DFT results

Mg2S4SeZn3 (I-4m2); PET-OMat-S (machine-learned potential); elastic constant C44 30.53 GPa; Poisson's ratio (Hill average) 0.320; longitudinal speed of sound in a polycrystal 5.217 km/s; transverse speed of sound in a polycrystal 2.685 km/s; elastic Debye temperature 319.5 K
Pd2Si3 (P63/mmc), on the lattice of Pd2Ge3; PET-OMAD-S (machine-learned potential); elastic constant C44 23.06 GPa; Poisson's ratio (Hill average) 0.356; longitudinal speed of sound in a polycrystal 4.710 km/s; transverse speed of sound in a polycrystal 2.229 km/s; elastic Debye temperature 289.2 K
CoMn4Ni15 (P4/mmm); MACE-MPA-0 (machine-learned potential); elastic constant C44 127.2 GPa; Poisson's ratio (Hill average) 0.279; longitudinal speed of sound in a polycrystal 6.227 km/s; transverse speed of sound in a polycrystal 3.446 km/s; elastic Debye temperature 508.6 K
Nb6Au7 (R-3m); PET-OMat-S (machine-learned potential); elastic constant C44 24.88 GPa; Poisson's ratio (Hill average) 0.416; longitudinal speed of sound in a polycrystal 3.909 km/s; transverse speed of sound in a polycrystal 1.484 km/s; elastic Debye temperature 190.5 K
In2Ir (Fm-3m), in the unit cell of IrPb2; GGA-PBEsol; elastic constant C44 31.16 GPa; Poisson's ratio (Hill average) 0.290; longitudinal speed of sound in a polycrystal 3.201 km/s; transverse speed of sound in a polycrystal 1.741 km/s; elastic Debye temperature 201.2 K
CaCu4In2Sn (R-3m); PET-OMat-S (machine-learned potential); elastic constant C44 3.80 GPa; Poisson's ratio (Hill average) 0.408
Zr3Sn (P63/mmc); MACE-MPA-0 (machine-learned potential) (remark: doubtful: the cell is unstable against strain in DFT); elastic constant C44 42.11 GPa; Poisson's ratio (Hill average) 0.422
Al3Cu4PtRu2 (P3m1); MACE-MPA-0 (machine-learned potential); elastic constant C44 23.32 GPa; Poisson's ratio (Hill average) 0.392; longitudinal speed of sound in a polycrystal 4.734 km/s; transverse speed of sound in a polycrystal 1.998 km/s; elastic Debye temperature 271.9 K
CaGeIn2O6 (R-3); MACE-MPA-0 (machine-learned potential); elastic constant C44 33.96 GPa; Poisson's ratio (Hill average) 0.255; longitudinal speed of sound in a polycrystal 5.514 km/s; transverse speed of sound in a polycrystal 3.163 km/s; elastic Debye temperature 435.3 K
Co3CrS6 (R-3); MACE-MPA-0 (machine-learned potential); elastic constant C44 44.50 GPa; Poisson's ratio (Hill average) 0.247; longitudinal speed of sound in a polycrystal 5.485 km/s; transverse speed of sound in a polycrystal 3.179 km/s; elastic Debye temperature 422.7 K
InP3Ti4 (P6_3/mmc); MACE-MPA-0 (machine-learned potential); elastic constant C44 92.59 GPa; Poisson's ratio (Hill average) 0.260; longitudinal speed of sound in a polycrystal 6.199 km/s; transverse speed of sound in a polycrystal 3.533 km/s; elastic Debye temperature 459.7 K
MnNiO8Se2 (P-3m1); HSE (remark: not the ground state); elastic constant C44 20.65 GPa; largest spin moment on one atom 4.589 μB; Poisson's ratio (Hill average) 0.340; longitudinal speed of sound in a polycrystal 5.601 km/s; transverse speed of sound in a polycrystal 2.755 km/s; elastic Debye temperature 392.9 K
LiPtSn (F-43m); r²SCAN; elastic constant C44 16.89 GPa; Poisson's ratio (Hill average) 0.412; longitudinal speed of sound in a polycrystal 3.481 km/s; transverse speed of sound in a polycrystal 1.345 km/s; elastic Debye temperature 168.8 K
Cd6S2Se5Zn (R3m); Stillinger-Weber (force field); elastic constant C44 29.31 GPa; Poisson's ratio (Hill average) 0.258; longitudinal speed of sound in a polycrystal 4.320 km/s; transverse speed of sound in a polycrystal 2.466 km/s; elastic Debye temperature 275.1 K
Rb2CaSe2O8 (R-3m), on the lattice of Rb2PbSe2O8; SevenNet-l3i5 (machine-learned potential); elastic constant C44 10.38 GPa; Poisson's ratio (Hill average) 0.297; longitudinal speed of sound in a polycrystal 3.286 km/s; transverse speed of sound in a polycrystal 1.765 km/s; elastic Debye temperature 226.5 K
MoS2Te2Ti (P-6m2), in the unit cell of HfMoS2Te2; rev-vdW-DF2 (remark: doubtful: a control may not isolate what it is meant to, or may not be quite as described); elastic constant C44 6.86 GPa
Ni3Pb4Pt2 (P3m1); MACE-MPA-0 (machine-learned potential); elastic constant C44 35.56 GPa; Poisson's ratio (Hill average) 0.343; longitudinal speed of sound in a polycrystal 3.251 km/s; transverse speed of sound in a polycrystal 1.588 km/s; elastic Debye temperature 196.7 K
BiCl6Sc (R-3); PET-OMat-S+D3(BJ) (machine-learned potential); elastic constant C44 22.58 GPa; Poisson's ratio (Hill average) 0.250; longitudinal speed of sound in a polycrystal 3.622 km/s; transverse speed of sound in a polycrystal 2.090 km/s; elastic Debye temperature 233.4 K
AsLa4S3 (R-3m); PET-OMat-S (machine-learned potential); elastic constant C44 56.85 GPa; Poisson's ratio (Hill average) 0.291; longitudinal speed of sound in a polycrystal 4.639 km/s; transverse speed of sound in a polycrystal 2.519 km/s; elastic Debye temperature 280.8 K
TaNi3 (P63/mmc); SevenNet-0 (machine-learned potential); elastic constant C44 27.01 GPa; Poisson's ratio (Hill average) 0.423; longitudinal speed of sound in a polycrystal 4.804 km/s; transverse speed of sound in a polycrystal 1.752 km/s; elastic Debye temperature 256.9 K
Au4CdNi (P4/mmm); MACE-MPA-0 (machine-learned potential); elastic constant C44 42.43 GPa; Poisson's ratio (Hill average) 0.415; longitudinal speed of sound in a polycrystal 3.074 km/s; transverse speed of sound in a polycrystal 1.169 km/s; elastic Debye temperature 152.8 K
Cu3Nb4 (P6/mmm); PET-MAD-S 1.6 (machine-learned potential); elastic constant C44 56.34 GPa; Poisson's ratio (Hill average) 0.326; longitudinal speed of sound in a polycrystal 5.454 km/s; transverse speed of sound in a polycrystal 2.772 km/s; elastic Debye temperature 372.5 K
KLaO6Zr2 (P4/mmm); MACE-MPA-0 (machine-learned potential); elastic constant C44 61.68 GPa; Poisson's ratio (Hill average) 0.292; longitudinal speed of sound in a polycrystal 7.196 km/s; transverse speed of sound in a polycrystal 3.902 km/s; elastic Debye temperature 531.0 K
MgNi4Si3Y2 (P-4m2); PET-OMat-S (machine-learned potential); elastic constant C44 56.11 GPa; Poisson's ratio (Hill average) 0.336; longitudinal speed of sound in a polycrystal 5.698 km/s; transverse speed of sound in a polycrystal 2.832 km/s; elastic Debye temperature 379.0 K
CdLiRbSe2 (I-4m2); SevenNet-0 (machine-learned potential); elastic constant C44 4.39 GPa; Poisson's ratio (Hill average) 0.298; longitudinal speed of sound in a polycrystal 2.551 km/s; transverse speed of sound in a polycrystal 1.368 km/s; elastic Debye temperature 149.3 K
CdHg3Te4 (I-42m); GGA-PBEsol; elastic constant C44 20.46 GPa; Poisson's ratio (Hill average) 0.349; longitudinal speed of sound in a polycrystal 2.864 km/s; transverse speed of sound in a polycrystal 1.381 km/s; elastic Debye temperature 142.1 K
Au6NiTa (P4/mmm); PET-OMat-S (machine-learned potential); elastic constant C44 28.99 GPa; highest zone-centre vibration of the computed cell 154.7 cm⁻¹; Poisson's ratio (Hill average) 0.456; longitudinal speed of sound in a polycrystal 3.101 km/s; transverse speed of sound in a polycrystal 0.878 km/s; elastic Debye temperature 115.7 K
AlAs2NSb2 (P-3m1); PET-OMAD-S (machine-learned potential); elastic constant C44 43.68 GPa; Poisson's ratio (Hill average) 0.351; longitudinal speed of sound in a polycrystal 4.543 km/s; transverse speed of sound in a polycrystal 2.176 km/s; elastic Debye temperature 274.5 K
Al3CN5Ti3 (P3m1); MACE-MPA-0 (machine-learned potential); elastic constant C44 127.9 GPa; Poisson's ratio (Hill average) 0.251; longitudinal speed of sound in a polycrystal 9.487 km/s; transverse speed of sound in a polycrystal 5.469 km/s; elastic Debye temperature 860.8 K
C5CrSi2Ti2 (P3m1); PET-OMat-S (machine-learned potential); elastic constant C44 43.88 GPa; Poisson's ratio (Hill average) 0.320; longitudinal speed of sound in a polycrystal 8.408 km/s; transverse speed of sound in a polycrystal 4.324 km/s; elastic Debye temperature 634.2 K
Ba4CaTe5 (R-3m); PET-OMat-S (machine-learned potential); elastic constant C44 23.14 GPa; Poisson's ratio (Hill average) 0.260; longitudinal speed of sound in a polycrystal 3.268 km/s; transverse speed of sound in a polycrystal 1.861 km/s; elastic Debye temperature 177.2 K
CrGaIrRu (R3m); GGA-PBEsol; elastic constant C44 120.1 GPa; largest spin moment on one atom 2.170 μB; Poisson's ratio (Hill average) 0.282; longitudinal speed of sound in a polycrystal 5.793 km/s; transverse speed of sound in a polycrystal 3.190 km/s; elastic Debye temperature 447.3 K